Relaxed structures from a DFT study of a Si dangling bond (backed by three Si) near the interface of HfO2 on Si(001)

They can include metastable forms and reference structures, such as a clean host or a free molecule. Learned potentials proposed many of the starting structures, and made any amorphous part.

A reaction's end (H7Hf39NO90Si104), relaxed in r2SCAN:
241
Lattice="10.8885 0 0 0 10.8885 0 -0.3885 -0.5417 31.6355" pbc="T T T"
O 1.326 9.369 0.158
O 1.168 4.149 0.283
Si 7.636 8.374 0.359
Si 0.153 10.495 0.404
Si 5.326 10.671 0.411
Si 2.378 3.079 0.54
Si 5.906 4.946 0.744
Si 10.849 5.193 0.658
Si 2.383 8.232 0.686
Si 7.544 3.146 0.804
Si 1.235 1.317 1.693
Si 9.32 9.474 1.683
Si 6.536 1.31 1.84
Si 3.992 4.104 1.901
Si 6.713 6.799 1.894
Si 3.921 9.49 1.899
Si 9.337 4.036 1.998
Si 1.138 6.75 1.959
Si 8.008 -0.037 3.114
Si 2.553 0.016 3.187
Si 10.755 2.604 3.184
Si 5.29 8.115 3.232
Si 10.626 8.152 3.197
Si 5.219 2.649 3.27
Si 2.596 5.437 3.253
Si 8.056 5.484 3.321
Si 9.355 1.294 4.543
Si 1.219 4.017 4.547
Si 1.155 9.52 4.522
Si 6.672 9.503 4.538
Si 3.884 1.315 4.632
Si 6.627 4.057 4.572
Si 3.916 6.794 4.62
Si 9.392 6.813 4.67
Si 5.298 -0.047 5.923
Si 10.7 -0.042 5.93
Si 8.007 2.683 5.906
Si 10.77 5.398 5.934
Si 2.522 8.162 5.917
Si 2.543 2.693 5.968
Si 5.271 5.407 5.955
Si 7.994 8.167 5.962
Si 1.168 1.327 7.292
Si 6.647 1.326 7.293
Si 9.374 4.046 7.266
Si 3.913 4.051 7.328
Si 1.211 6.772 7.313
Si 6.637 6.787 7.294
Si 3.914 9.495 7.274
Si 9.357 9.503 7.329
Si 2.555 -0.028 8.621
Si 10.716 2.698 8.65
Si 8.019 5.421 8.616
Si 5.258 8.13 8.646
Si 7.994 -0.027 8.684
Si 5.286 2.681 8.668
Si 2.564 5.417 8.695
Si 10.718 8.125 8.67
Si 3.891 1.316 10.012
Si 9.368 1.35 10.021
Si 1.183 4.04 10.039
Si 6.668 4.078 9.983
Si 9.358 6.75 10.027
Si 3.941 6.774 10.046
Si 1.219 9.498 9.994
Si 6.604 9.486 10.024
Si -0.125 -0.011 11.343
Si 5.23 -0.041 11.384
Si 2.547 2.672 11.398
Si 8.024 2.747 11.354
Si 5.312 5.393 11.383
Si 10.725 5.405 11.41
Si 2.568 8.148 11.373
Si 7.949 8.084 11.364
Si 6.585 1.423 12.63
Si 9.359 9.49 12.589
Si 3.941 4.028 12.73
Si 1.245 6.766 12.73
Si 1.199 1.32 12.8
Si 9.37 4.056 12.802
Si 6.629 6.724 12.813
Si 3.887 9.481 12.796
Si 7.992 0.04 13.812
Si 10.693 8.143 13.963
Si 5.276 2.69 14.138
Si 2.65 5.41 14.101
Si 5.224 8.079 14.148
Si 2.547 -0.035 14.199
Si -0.121 2.722 14.176
Si 8.001 5.365 14.213
Si 6.688 9.588 15.156
Si 9.244 1.315 15.306
Si 9.475 6.761 15.419
Si 1.125 9.413 15.435
Si 1.316 4.087 15.523
Si 3.968 1.298 15.57
Si 6.6 4.017 15.613
Si 3.927 6.719 15.645
Si 8.117 8.336 16.438
Si 10.331 10.596 16.561
Si 0.344 5.861 16.727
Si 1.988 7.614 16.667
Si 5.558 -0.022 16.754
Si 7.687 2.286 16.795
Si 2.916 2.957 16.895
Si 5.146 5.198 17.11
O 9.183 9.48 17.201
O 6.642 1.1 17.333
O 6.979 7.64 17.327
O 4.033 4.013 17.573
O 10.59 0.423 18.022
H 8.389 2.83 17.983
O 5.006 9.882 17.963
H 2.169 8.047 18.07
O -0.01 5.412 18.238
O 2.352 2.315 18.288
O 5.734 5.751 18.537
Hf 5.973 7.993 19.033
Hf 9.228 10.227 19.308
O 7.716 8.978 19.401
Hf 0.996 1.396 19.465
O 1.674 10.291 19.539
O 3.909 7.883 19.578
Hf 3.677 9.995 19.705
O 10.574 2.837 19.783
O 8.577 6.144 19.843
O 8.085 0.897 19.879
O 4.335 1.056 19.927
O 5.977 3.01 20.027
Hf 10.116 4.856 19.98
Hf 3.945 3.162 20.213
O 10.113 8.741 20.305
Hf 6.83 4.948 20.445
O 2.487 4.553 20.487
O 5.489 9.719 20.621
O 8.505 3.773 20.663
O 6.517 7.12 20.742
O 10.487 0.375 20.778
Hf 6.248 0.883 20.772
O 2.091 1.967 21.071
O 4.819 5.054 21.06
Hf 3.344 6.615 21.142
Hf 8.38 7.845 21.164
Hf 9.209 2.003 21.383
O 0.357 5.283 21.548
Hf 0.862 9.582 21.476
O 1.529 7.648 21.579
O 2.955 10.067 21.634
O 7.626 9.904 21.876
O 7.303 1.937 22.183
O 4.058 2.872 22.247
Hf 1.668 3.814 22.288
O 4.425 7.67 22.333
O 9.15 6.355 22.411
O 6.907 4.936 22.497
O 5.239 0.458 22.646
O -0.222 2.836 22.551
Hf 3.192 0.863 22.753
Hf 5.7 9.118 22.76
O 3.043 5.435 22.939
O 10.204 8.745 22.856
Hf 0.174 6.775 23.002
O 1.084 -0.225 23.249
Hf 5.022 4.527 23.23
O 7.424 7.968 23.232
O 9.242 0.767 23.362
O 2.041 2.268 23.686
Hf 8.629 9.765 23.703
Hf 7.847 6.016 24.007
Hf 0.206 1.492 24.081
Hf 6.772 1.483 24.09
O 0.875 5.051 24.067
O 1.65 7.737 24.35
O 5.993 3.251 24.427
O 6.696 10.353 24.429
O 3.293 -0.248 24.504
O 5.738 6.002 24.503
O 9.95 6.67 24.839
O 4.971 8.602 24.761
Hf 2.629 5.999 24.963
O 3.676 4.248 25.098
O 8.562 4.436 25.205
Hf 1.647 9.582 25.271
O 0.24 2.875 25.533
O 5.124 1.322 25.578
O 8.036 1.53 25.716
O 8.875 9.624 25.695
O 0.707 0.411 25.79
Hf 10.533 4.826 25.771
O 7.664 7.057 25.827
Hf 4.753 10.274 25.927
Hf 5.691 7.261 26.087
Hf 4.401 2.985 26.404
O 3.69 6.824 26.501
O 1.426 5.693 26.567
Hf 9.416 7.783 26.571
O 0.344 8.73 26.737
Hf 7.806 3.286 26.806
O 3.026 9.475 26.787
O 5.956 4.203 26.882
O 6.236 9.192 27.05
Hf 8.003 -0.148 27.28
Hf 0.467 1.835 27.345
O 2.49 2.716 27.311
O 9.775 3.405 27.357
O 9.886 6.005 27.512
O 4.488 0.298 27.949
O 9.797 0.52 27.872
O 7.035 1.672 27.913
Hf 2.393 6.728 28.146
O 6.157 6.726 28.104
O 8.905 8.915 28.209
O 1.427 0.235 28.537
O 4.705 2.952 28.699
O 3.697 5.315 28.735
Hf -0.075 9.737 28.694
O 7.822 4.266 28.758
Hf 3.123 9.959 28.835
Hf 5.851 4.889 28.86
Hf 10.125 4.651 29.015
O 1.612 8.485 29.023
O 0.528 2.996 29.083
Hf 2.5 3.641 29.114
O 4.311 8.353 29.143
O 6.932 -0.453 29.187
O 1.218 5.397 29.176
Hf 6.312 8.479 29.164
Hf 5.688 1.195 29.308
H 7.729 2.926 30.134
O 7.476 7.362 30.464
O 10.196 10.289 30.53
O 4.353 -0.166 30.606
H 8.146 1.414 30.626
N 7.424 2.131 30.717
O 2.701 2.423 30.708
O 5.475 4.768 30.801
O 9.743 5.092 30.916
H 4.435 2.182 30.987
H 5.156 2.148 31.239
H 2.655 7.022 31.165
O 6.053 8.982 31.563

A reaction's end (H7Hf39NO90Si104), relaxed in r2SCAN:
241
Lattice="10.8885 0 0 0 10.8885 0 -0.3885 -0.5417 31.6355" pbc="T T T"
O 1.309 9.365 0.155
O 1.128 4.171 0.253
Si 7.624 8.421 0.41
Si 0.155 10.512 0.39
Si 5.35 10.743 0.444
Si 2.38 3.138 0.541
Si 10.865 5.286 0.642
Si 5.753 5.056 0.738
Si 2.375 8.245 0.701
Si 7.306 3.236 0.828
Si 1.215 1.361 1.671
Si 9.314 9.524 1.697
Si 6.473 1.36 1.905
Si 9.261 4.097 1.894
Si 6.654 6.852 1.913
Si 3.9 9.545 1.884
Si 3.92 4.167 1.952
Si 1.128 6.793 2.007
Si 7.993 0.017 3.128
Si 10.685 2.657 3.121
Si 2.519 0.06 3.178
Si 5.247 8.176 3.246
Si 10.6 8.199 3.214
Si 5.156 2.706 3.312
Si 2.553 5.487 3.314
Si 8.007 5.513 3.296
Si 9.332 1.354 4.541
Si 1.148 4.05 4.539
Si 1.132 9.566 4.529
Si 6.641 9.556 4.543
Si 3.828 1.353 4.649
Si 6.594 4.102 4.583
Si 3.889 6.852 4.646
Si 9.349 6.841 4.656
Si 5.262 -0.001 5.929
Si 10.673 0.008 5.927
Si 7.976 2.727 5.911
Si 10.723 5.437 5.935
Si 2.491 8.212 5.935
Si 2.481 2.732 5.969
Si 5.244 5.456 5.968
Si 7.958 8.202 5.955
Si 1.132 1.364 7.306
Si 6.615 1.367 7.296
Si 3.872 4.089 7.319
Si 9.339 4.086 7.276
Si 1.175 6.809 7.312
Si 6.61 6.83 7.304
Si 3.887 9.539 7.286
Si 9.328 9.541 7.317
Si 2.527 0.012 8.63
Si 7.99 5.461 8.625
Si 7.965 0.007 8.68
Si 5.25 2.721 8.664
Si 10.682 2.736 8.658
Si 2.531 5.454 8.693
Si 5.23 8.169 8.653
Si 10.686 8.165 8.667
Si 3.865 1.354 10.017
Si 9.338 1.38 10.022
Si 1.157 4.075 10.041
Si 6.636 4.113 9.982
Si 3.913 6.807 10.045
Si 9.334 6.787 10.03
Si 1.192 9.531 9.994
Si 6.58 9.521 10.027
Si 10.738 0.021 11.343
Si 5.206 -0.007 11.386
Si 2.522 2.707 11.401
Si 7.995 2.779 11.351
Si 5.285 5.426 11.384
Si 10.702 5.439 11.411
Si 7.924 8.118 11.367
Si 2.542 8.179 11.372
Si 6.564 1.453 12.632
Si 9.339 9.52 12.591
Si 3.921 4.059 12.732
Si 1.226 6.794 12.732
Si 1.176 1.349 12.799
Si 9.348 4.084 12.798
Si 6.606 6.754 12.813
Si 3.865 9.51 12.794
Si 7.974 0.072 13.812
Si 10.673 8.169 13.962
Si 5.255 2.718 14.137
Si 2.634 5.439 14.103
Si 5.202 8.107 14.148
Si 2.526 -0.007 14.196
Si -0.142 2.75 14.175
Si 7.981 5.392 14.21
Si 6.674 9.613 15.149
Si 9.229 1.341 15.309
Si 9.46 6.781 15.416
Si 1.109 9.436 15.431
Si 1.304 4.109 15.521
Si 3.953 1.319 15.567
Si 6.586 4.039 15.61
Si 3.913 6.744 15.651
Si 8.1 8.355 16.429
Si 10.315 -0.275 16.555
Si 5.547 -0.002 16.748
Si 0.332 5.881 16.722
Si 1.972 7.638 16.667
Si 7.67 2.309 16.797
Si 2.907 2.976 16.894
Si 5.14 5.217 17.109
O 9.167 9.498 17.192
O 6.623 1.125 17.333
O 6.961 7.657 17.313
O 4.027 4.03 17.576
O 10.584 0.427 18.02
H 8.366 2.856 17.988
O 5 9.895 17.951
H 2.147 8.073 18.071
O -0.012 5.418 18.23
O 2.355 2.328 18.291
O 5.742 5.758 18.536
Hf 5.986 7.993 19.04
Hf 9.231 10.219 19.307
O 7.736 8.956 19.394
Hf 0.999 1.386 19.456
O 1.679 10.285 19.524
O 3.918 7.883 19.563
Hf 3.684 9.989 19.688
O 10.573 2.824 19.773
O 8.578 6.131 19.835
O 8.082 0.884 19.877
O 4.326 1.054 19.922
O 5.978 3.001 20.018
Hf 10.118 4.843 19.966
Hf 3.938 3.161 20.18
O 10.132 8.726 20.285
Hf 6.84 4.946 20.44
O 2.486 4.549 20.47
O 5.509 9.722 20.599
O 8.508 3.758 20.651
O 10.491 0.362 20.778
Hf 6.242 0.907 20.761
O 6.531 7.123 20.757
O 4.824 5.051 21.037
O 2.09 1.957 21.058
Hf 3.342 6.608 21.12
Hf 8.408 7.837 21.172
Hf 9.214 1.994 21.374
O 0.357 5.254 21.537
Hf 0.869 9.556 21.46
O 1.529 7.623 21.56
O 2.962 10.048 21.616
O 7.668 9.848 21.87
O 7.318 1.929 22.181
O 4.053 2.87 22.215
Hf 1.679 3.794 22.278
O 4.429 7.659 22.314
O 9.153 6.32 22.408
O -0.212 2.804 22.547
O 6.913 4.912 22.49
O 5.26 0.448 22.63
Hf 3.216 0.843 22.727
Hf 5.733 9.087 22.727
O 10.202 8.707 22.833
O 3.042 5.437 22.906
Hf 0.174 6.739 22.993
O 1.091 -0.268 23.24
Hf 5.018 4.522 23.194
O 7.443 7.936 23.254
O 9.225 0.751 23.405
O 2.061 2.234 23.666
Hf 8.648 9.722 23.725
Hf 7.861 5.979 24.016
Hf 0.227 1.453 24.064
Hf 6.823 1.462 24.099
O 0.884 5.021 24.052
O 1.651 7.717 24.323
O 5.936 3.202 24.397
O 6.712 10.332 24.399
O 3.327 -0.272 24.483
O 5.759 5.966 24.504
O 5.008 8.566 24.736
O 9.96 6.625 24.843
Hf 2.633 5.989 24.932
O 3.679 4.245 25.021
O 8.571 4.378 25.204
Hf 1.691 9.548 25.256
O 0.295 2.836 25.516
O 5.202 1.279 25.596
O 8.895 9.57 25.712
O 0.749 0.36 25.762
O 8.009 1.49 25.783
Hf 10.541 4.77 25.783
O 7.683 7.003 25.849
Hf 4.817 10.238 25.885
Hf 5.704 7.228 26.087
Hf 4.459 2.995 26.291
O 1.441 5.631 26.533
O 3.681 6.823 26.467
Hf 9.444 7.702 26.6
O 0.383 8.669 26.736
O 3.088 9.46 26.777
Hf 7.849 3.282 26.871
O 5.976 4.17 26.887
O 6.271 9.176 27.035
Hf 8.065 -0.164 27.305
Hf 0.573 1.796 27.307
O 2.642 2.636 27.258
O 9.827 3.328 27.358
O 9.925 5.92 27.525
O 9.883 0.469 27.849
O 4.552 0.28 27.936
O 7.204 1.693 28.081
Hf 2.343 6.625 28.109
O 6.15 6.723 28.104
O 8.947 8.869 28.226
O 1.486 0.186 28.534
O 3.745 5.28 28.613
O 7.839 4.342 28.721
Hf -0.023 9.69 28.682
O 4.802 2.928 28.802
Hf 3.167 9.901 28.792
Hf 5.89 4.881 28.883
O 0.735 2.936 28.975
O 1.685 8.432 29.002
Hf 2.651 3.58 29.097
Hf 10.161 4.501 29.098
O 6.992 -0.468 29.187
O 1.287 5.307 29.193
Hf 6.403 8.461 29.165
Hf 5.676 1.136 29.273
O 4.434 8.443 29.281
H 8.736 2.049 29.55
N 9.407 2.537 30.139
H 10.166 1.888 30.316
O 7.475 7.373 30.529
O 10.241 10.298 30.501
O 4.452 -0.003 30.655
O 2.801 2.486 30.775
O 5.345 4.899 30.803
O 9.855 5.31 30.906
H 6.957 2.327 30.968
H 8.94 2.708 31.021
H 2.644 7.007 31.197
O 6.098 9.071 31.63

A reaction's end (H7Hf39NO90Si104), relaxed in r2SCAN:
241
Lattice="10.8885 0 0 0 10.8885 0 -0.3885 -0.5417 31.6355" pbc="T T T"
H 7.876 5.475 0.007
O 1.281 9.31 0.146
O 1.189 4.088 0.284
Si 7.589 8.38 0.38
Si 0.13 10.457 0.395
Si 5.319 10.704 0.419
Si 2.412 3.024 0.528
Si 5.756 4.917 0.731
Si 0.013 5.162 0.657
Si 2.363 8.201 0.685
Si 7.418 3.141 0.813
Si 1.216 1.284 1.674
Si 9.293 9.454 1.69
Si 6.497 1.298 1.879
Si 9.294 4.021 1.932
Si 6.628 6.777 1.87
Si 3.894 9.489 1.875
Si 3.935 4.06 1.954
Si 1.136 6.725 1.985
Si 7.987 -0.054 3.125
Si 10.714 2.591 3.144
Si 2.522 -0.006 3.181
Si 5.246 8.107 3.225
Si 10.6 8.128 3.197
Si 5.189 2.629 3.31
Si 2.565 5.413 3.292
Si 8.016 5.468 3.276
Si 9.336 1.285 4.536
Si 1.17 3.988 4.545
Si 1.13 9.497 4.521
Si 6.638 9.484 4.535
Si 3.844 1.286 4.643
Si 6.612 4.048 4.571
Si 3.891 6.784 4.631
Si 9.348 6.785 4.65
Si 5.268 -0.07 5.925
Si 10.677 -0.058 5.923
Si 7.986 2.668 5.903
Si 10.727 5.377 5.925
Si 2.493 8.144 5.923
Si 2.504 2.671 5.967
Si 5.253 5.395 5.955
Si 7.964 8.145 5.953
Si 1.14 1.305 7.295
Si 6.621 1.308 7.286
Si 3.885 4.033 7.317
Si 9.346 4.027 7.269
Si 1.177 6.749 7.306
Si 6.615 6.77 7.297
Si 3.887 9.474 7.278
Si 9.33 9.484 7.317
Si 2.531 -0.047 8.623
Si 10.691 2.678 8.65
Si 7.995 5.403 8.618
Si 5.235 8.111 8.647
Si 7.97 -0.046 8.676
Si 5.26 2.664 8.66
Si 2.537 5.398 8.686
Si 10.69 8.107 8.663
Si 3.869 1.299 10.008
Si 9.344 1.329 10.017
Si 1.162 4.021 10.035
Si 6.642 4.058 9.979
Si 9.336 6.732 10.024
Si 3.916 6.753 10.04
Si 1.195 9.477 9.99
Si 6.582 9.468 10.02
Si 10.742 -0.031 11.338
Si 8.002 2.728 11.348
Si 5.21 -0.058 11.38
Si 2.527 2.654 11.395
Si 5.289 5.374 11.379
Si 10.706 5.388 11.405
Si 2.546 8.128 11.367
Si 7.927 8.066 11.36
Si 6.566 1.404 12.626
Si 9.339 9.471 12.585
Si 3.922 4.009 12.726
Si 1.227 6.746 12.726
Si 1.179 1.3 12.793
Si 9.351 4.037 12.795
Si 6.608 6.705 12.807
Si 3.868 9.462 12.789
Si 7.975 0.023 13.807
Si 10.675 8.124 13.957
Si 5.259 2.672 14.133
Si 2.634 5.391 14.097
Si 5.205 8.061 14.142
Si 2.53 -0.053 14.192
Si -0.138 2.704 14.169
Si 7.984 5.347 14.206
Si 6.673 9.569 15.148
Si 9.228 1.297 15.3
Si 9.459 6.74 15.412
Si 1.11 9.393 15.427
Si 1.302 4.067 15.517
Si 3.953 1.278 15.563
Si 6.585 3.998 15.606
Si 3.912 6.701 15.642
Si 8.104 8.318 16.429
Si 10.318 10.578 16.551
Si 5.546 -0.041 16.746
Si 0.33 5.841 16.718
Si 1.972 7.596 16.661
Si 7.673 2.268 16.789
Si 2.906 2.937 16.889
Si 5.136 5.179 17.103
O 9.17 9.462 17.192
O 6.628 1.081 17.328
O 6.967 7.622 17.319
O 4.024 3.993 17.569
O 10.582 0.403 18.013
H 8.373 2.814 17.978
O 4.996 9.862 17.955
H 2.148 8.029 18.066
O -0.02 5.389 18.228
O 2.349 2.295 18.285
O 5.728 5.729 18.53
Hf 5.969 7.971 19.028
Hf 9.222 10.205 19.298
O 7.713 8.953 19.393
Hf 0.99 1.371 19.454
O 1.669 10.268 19.527
O 3.904 7.86 19.565
Hf 3.673 9.972 19.693
O 10.569 2.813 19.776
O 8.57 6.12 19.831
O 8.08 0.873 19.876
O 4.329 1.032 19.922
O 5.973 2.986 20.018
Hf 10.108 4.83 19.968
Hf 3.941 3.138 20.195
O 10.112 8.716 20.288
Hf 6.826 4.925 20.435
O 2.485 4.53 20.473
O 5.485 9.695 20.61
O 8.5 3.748 20.655
O 6.514 7.099 20.74
O 10.483 0.35 20.77
Hf 6.243 0.863 20.768
O 4.816 5.032 21.048
O 2.086 1.943 21.061
Hf 3.338 6.591 21.124
Hf 8.381 7.821 21.154
Hf 9.206 1.979 21.377
O 0.354 5.255 21.532
Hf 0.858 9.557 21.463
O 1.523 7.622 21.56
O 2.947 10.043 21.623
O 7.622 9.874 21.867
O 7.3 1.915 22.181
O 4.055 2.849 22.232
Hf 1.666 3.786 22.273
O 4.417 7.646 22.32
O 9.145 6.323 22.397
O -0.223 2.811 22.546
O 6.905 4.904 22.489
O 5.239 0.431 22.637
Hf 3.195 0.838 22.738
Hf 5.701 9.086 22.746
O 10.193 8.714 22.833
O 3.041 5.413 22.919
Hf 0.168 6.747 22.982
O 1.077 -0.259 23.245
Hf 5.017 4.505 23.214
O 7.426 7.94 23.229
O 9.243 0.742 23.353
O 2.042 2.24 23.673
Hf 8.628 9.74 23.691
O 0.876 5.026 24.047
Hf 7.846 5.987 23.999
Hf 0.209 1.465 24.074
Hf 6.779 1.466 24.092
O 1.643 7.717 24.325
O 5.969 3.227 24.429
O 6.7 10.337 24.422
O 3.298 -0.276 24.49
O 5.742 5.977 24.493
O 4.984 8.572 24.745
O 9.948 6.641 24.822
Hf 2.63 5.986 24.933
O 3.673 4.235 25.077
O 8.564 4.406 25.205
Hf 1.65 9.558 25.253
O 0.256 2.85 25.526
O 5.136 1.295 25.573
O 8.049 1.519 25.709
O 8.884 9.595 25.681
O 0.723 0.388 25.782
Hf 10.537 4.795 25.75
O 7.671 7.02 25.827
Hf 4.764 10.247 25.906
Hf 5.699 7.234 26.081
Hf 4.424 2.98 26.371
O 1.428 5.674 26.536
O 3.689 6.818 26.467
Hf 9.427 7.755 26.557
O 0.352 8.703 26.72
Hf 7.825 3.268 26.831
O 3.033 9.445 26.774
O 5.973 4.189 26.891
O 6.241 9.163 27.034
Hf 8.021 -0.166 27.264
Hf 0.499 1.81 27.34
O 2.531 2.673 27.304
O 9.8 3.376 27.361
O 9.914 5.977 27.501
O 4.493 0.261 27.919
O 9.816 0.49 27.855
O 7.055 1.649 27.904
Hf 2.393 6.688 28.102
O 6.149 6.705 28.11
O 8.914 8.884 28.196
O 1.433 0.208 28.538
O 3.721 5.273 28.633
O 4.734 2.916 28.704
Hf -0.071 9.707 28.688
O 7.824 4.242 28.782
Hf 3.124 9.932 28.803
Hf 5.848 4.866 28.874
Hf 10.208 4.626 28.997
O 1.626 8.451 28.997
O 0.586 2.959 29.077
Hf 2.573 3.59 29.124
O 6.953 -0.469 29.16
O 1.276 5.352 29.153
O 4.341 8.377 29.19
Hf 6.333 8.469 29.153
Hf 5.675 1.158 29.274
H 7.623 2.902 30.148
O 7.462 7.377 30.482
O 10.186 10.255 30.516
O 4.406 -0.068 30.618
H 7.994 1.391 30.656
N 7.279 2.118 30.727
O 2.796 2.409 30.734
O 5.259 4.717 30.783
O 9.924 5.147 30.882
H 8.009 5.196 31.179
H 2.631 6.978 31.169
O 6.049 9.018 31.572

A reaction's end (H7Hf39NO90Si104), relaxed in r2SCAN:
241
Lattice="10.8885 0 0 0 10.8885 0 -0.3885 -0.5417 31.6355" pbc="T T T"
O 1.315 9.365 0.159
O 1.137 4.172 0.259
Si 7.627 8.421 0.408
Si 0.156 10.508 0.389
Si 5.35 10.742 0.441
Si 2.391 3.138 0.544
Si 10.867 5.285 0.643
Si 5.757 5.054 0.741
Si 2.379 8.243 0.702
Si 7.308 3.234 0.847
Si 1.22 1.359 1.669
Si 9.316 9.521 1.698
Si 6.472 1.353 1.909
Si 9.267 4.091 1.888
Si 6.66 6.851 1.912
Si 3.904 9.541 1.885
Si 3.926 4.166 1.957
Si 1.131 6.791 2.008
Si 7.995 0.013 3.13
Si 10.689 2.654 3.12
Si 2.522 0.055 3.177
Si 5.252 8.173 3.246
Si 10.602 8.196 3.216
Si 5.159 2.702 3.316
Si 2.555 5.485 3.316
Si 8.014 5.508 3.293
Si 9.335 1.351 4.54
Si 1.15 4.046 4.54
Si 1.134 9.563 4.53
Si 6.643 9.552 4.545
Si 6.598 4.1 4.583
Si 3.892 6.849 4.647
Si 3.829 1.349 4.651
Si 9.351 6.838 4.657
Si 5.264 -0.004 5.93
Si 10.676 0.006 5.928
Si 7.979 2.724 5.911
Si 10.725 5.434 5.936
Si 2.494 8.21 5.936
Si 2.483 2.729 5.97
Si 5.247 5.453 5.968
Si 7.961 8.198 5.956
Si 1.134 1.361 7.307
Si 6.618 1.364 7.296
Si 3.875 4.086 7.319
Si 9.341 4.083 7.277
Si 1.178 6.806 7.313
Si 6.613 6.826 7.305
Si 3.889 9.536 7.287
Si 9.33 9.538 7.318
Si 2.529 0.009 8.631
Si 7.992 5.458 8.625
Si 7.967 0.004 8.68
Si 5.252 2.718 8.664
Si 10.684 2.733 8.659
Si 2.533 5.451 8.693
Si 5.232 8.166 8.654
Si 10.688 8.162 8.667
Si 3.867 1.351 10.017
Si 9.34 1.377 10.022
Si 1.159 4.072 10.041
Si 6.638 4.11 9.983
Si 3.915 6.804 10.046
Si 9.335 6.785 10.03
Si 1.194 9.528 9.995
Si 6.582 9.519 10.027
Si 10.74 0.018 11.343
Si 5.208 -0.01 11.386
Si 2.524 2.704 11.402
Si 7.997 2.776 11.352
Si 5.287 5.423 11.384
Si 10.703 5.437 11.411
Si 7.926 8.115 11.368
Si 2.543 8.177 11.373
Si 6.565 1.45 12.632
Si 9.34 9.517 12.592
Si 3.922 4.056 12.732
Si 1.227 6.792 12.732
Si 1.178 1.346 12.799
Si 9.349 4.082 12.798
Si 6.607 6.751 12.813
Si 3.866 9.507 12.794
Si 7.975 0.069 13.812
Si 10.674 8.167 13.962
Si 5.257 2.716 14.138
Si 2.635 5.436 14.103
Si 5.203 8.105 14.148
Si 2.528 -0.01 14.196
Si -0.141 2.748 14.174
Si 7.982 5.39 14.21
Si 6.675 9.611 15.149
Si 9.229 1.339 15.309
Si 9.46 6.779 15.416
Si 1.11 9.434 15.431
Si 1.305 4.107 15.521
Si 3.954 1.318 15.567
Si 6.586 4.037 15.61
Si 3.913 6.742 15.651
Si 8.101 8.353 16.429
Si 10.316 -0.277 16.555
Si 5.547 -0.003 16.748
Si 0.332 5.879 16.722
Si 1.972 7.636 16.667
Si 7.672 2.307 16.796
Si 2.907 2.975 16.894
Si 5.14 5.215 17.11
O 9.167 9.496 17.192
O 6.624 1.122 17.332
O 6.96 7.656 17.313
O 4.027 4.029 17.576
O 10.583 0.427 18.019
H 8.368 2.852 17.987
O 5 9.894 17.951
H 2.146 8.069 18.071
O -0.013 5.417 18.23
O 2.354 2.328 18.29
O 5.741 5.758 18.536
Hf 5.984 7.992 19.04
Hf 9.229 10.22 19.306
O 7.733 8.957 19.394
Hf 0.997 1.386 19.456
O 1.678 10.286 19.523
O 3.917 7.883 19.563
Hf 3.682 9.989 19.689
O 10.572 2.825 19.773
O 8.577 6.131 19.835
O 8.081 0.885 19.878
O 4.326 1.054 19.922
O 5.977 3.002 20.019
Hf 10.116 4.843 19.967
Hf 3.938 3.161 20.182
O 10.13 8.727 20.284
Hf 6.838 4.946 20.441
O 2.485 4.55 20.47
O 5.507 9.722 20.6
O 8.506 3.759 20.652
O 10.49 0.363 20.777
Hf 6.241 0.905 20.763
O 6.53 7.123 20.756
O 4.822 5.052 21.038
O 2.089 1.957 21.058
Hf 3.341 6.609 21.121
Hf 8.406 7.837 21.171
Hf 9.212 1.993 21.375
O 0.356 5.256 21.536
Hf 0.867 9.558 21.46
O 1.528 7.625 21.56
O 2.96 10.049 21.616
O 7.664 9.852 21.868
O 7.315 1.93 22.182
O 4.052 2.871 22.216
Hf 1.677 3.795 22.278
O 4.428 7.661 22.315
O 9.151 6.321 22.407
O -0.214 2.807 22.547
O 6.911 4.912 22.491
O 5.257 0.448 22.631
Hf 3.213 0.844 22.728
Hf 5.731 9.089 22.728
O 10.2 8.709 22.831
O 3.041 5.437 22.907
Hf 0.172 6.741 22.992
O 1.089 -0.266 23.241
Hf 5.016 4.523 23.196
O 7.442 7.938 23.251
O 9.228 0.751 23.395
O 2.058 2.235 23.666
Hf 8.646 9.725 23.722
Hf 7.859 5.981 24.016
Hf 0.224 1.456 24.064
Hf 6.822 1.465 24.102
O 0.882 5.024 24.051
O 1.649 7.72 24.324
O 5.932 3.204 24.4
O 6.714 10.335 24.399
O 3.322 -0.267 24.487
O 5.756 5.969 24.503
O 5.006 8.571 24.737
O 9.957 6.629 24.841
Hf 2.631 5.991 24.932
O 3.677 4.247 25.026
O 8.568 4.382 25.205
Hf 1.686 9.55 25.258
O 0.296 2.84 25.515
O 5.204 1.28 25.599
O 8.898 9.577 25.709
O 0.74 0.361 25.765
O 8.023 1.497 25.772
Hf 10.538 4.773 25.78
O 7.68 7.011 25.845
Hf 4.81 10.241 25.888
Hf 5.701 7.231 26.086
Hf 4.463 2.998 26.295
O 1.437 5.636 26.533
O 3.68 6.825 26.467
Hf 9.441 7.707 26.598
O 0.381 8.671 26.738
O 3.083 9.459 26.779
Hf 7.85 3.283 26.876
O 5.978 4.18 26.884
O 6.27 9.184 27.035
Hf 8.057 -0.159 27.295
Hf 0.579 1.803 27.306
O 2.636 2.641 27.258
O 9.831 3.336 27.354
O 9.919 5.926 27.523
O 4.541 0.282 27.936
O 9.871 0.485 27.864
O 7.175 1.689 28.048
Hf 2.342 6.631 28.108
O 6.152 6.729 28.103
O 8.94 8.875 28.221
O 1.482 0.187 28.53
O 3.743 5.288 28.62
O 7.834 4.338 28.724
Hf -0.027 9.694 28.681
O 4.796 2.934 28.79
Hf 3.163 9.902 28.797
Hf 5.887 4.887 28.88
O 0.731 2.937 28.983
O 1.68 8.434 29.005
Hf 2.649 3.584 29.098
Hf 10.165 4.51 29.093
O 6.99 -0.46 29.187
O 1.285 5.312 29.191
Hf 6.405 8.468 29.165
Hf 5.673 1.14 29.266
O 4.434 8.445 29.277
H 9.307 1.801 29.461
N 9.426 2.559 30.129
O 7.477 7.375 30.526
O 10.233 10.281 30.502
H 8.542 2.671 30.605
O 4.449 -0.004 30.654
H 10.116 2.227 30.794
O 2.808 2.491 30.776
O 5.353 4.887 30.803
O 9.86 5.308 30.906
H 6.923 2.315 30.984
H 2.645 7.004 31.197
O 6.1 9.072 31.627
